Simulation summary

BiSb3S6 in No. 11 | HSE06 | calculated smallest direct band-gap energy E_g,dir: 1.51 eV
ilmenite-type lithium metaarsenate in No. 148, hydrogen interstitial | the study of a defect in DD-RSH-CAM (with r2SCAN+rVV10's lattice and size correction) | interstitial H donor level below the CBM (DD-RSH-CAM): 2.13 eV | defect acceptor ionization energy E_A − E_V from DD-RSH-CAM: 6.04 eV | deepest defect level from the nearest band edge (DD-RSH-CAM): 2.13 eV | H⁺ interstitial formation energy for E_F at the top of the valence band (DD-RSH-CAM, chemical potential set by H2 gas): -3.90 eV
Cs4Li2MgHfAs4 (001) surface in No. 121 | r2SCAN+rVV10 | ionization potential (semilocal DFT): 1.48 eV | semilocal EA: 0.16 eV
Mg3HfTa6O20 in No. 13 | HSE06 | calculated electronic band gap: 5.8 eV
Ta2ReCo in Fm-3m | r²SCAN | atomic volume: 16 Å^3/atom
Na3LaH2O2 in I4/mmm | HSE06 | calculated smallest direct band-gap energy E_g,dir: 4.54 eV | calculated band gap including spin-orbit coupling: 4.39 eV | D_calc: 3.44 g/cm³ | E_compound − E_competing phases: 75 meV atom⁻¹
Hf2ZrPbB5 in No. 187 | PBEsol | bulk modulus K: 139 GPa
Cd4Te3Se in P-43m | r2SCAN+rVV10 | calculated electronic band gap: 1.0 eV
Bi7AlGeSi7O28 in No. 1 | B3LYP | calculated smallest direct band-gap energy E_g,dir: 4.57 eV | D_calc: 6.02 g/cm³ | E_compound − E_competing phases: 84 meV atom⁻¹
Zr3Be5Si in No. 187 | r²SCAN | D_calc: 4.61 g/cm³ | E_compound − E_competing phases: 46 meV atom⁻¹ | cohesion energy: 4.93 eV per atom | DOS(E_F): 0.34 per eV per atom
La3CBi in No. 62 | r²SCAN | calculated electronic band gap: 0.0 eV
ScMgGe2 in No. 63 | r²SCAN | net magnetization: 0.0 μ_B/atom